First-principles data

Calculations on F on O's site next to Nb on Zr's site in monoclinic ZrO2 in P21/c (charge +1, spin 1/2, on the O site with 3 Zr at a mean 2.09 Å, about C1 symmetry, nucleus: O with 1 Nb at 2.14 Å and 3 Zr at 2.16 to 2.28 Å, 2.14 Å from the atom with the most spin) with r²SCAN on HSE06 geometries (remark: in a test radical the isotropic part was over 25% off the all-electron value) yield an isotropic part of the ¹⁷O hyperfine tensor of -3.44 MHz and an anisotropic ¹⁷O hyperfine coupling constant b (A∥ = a + 2b) of -4.29 MHz.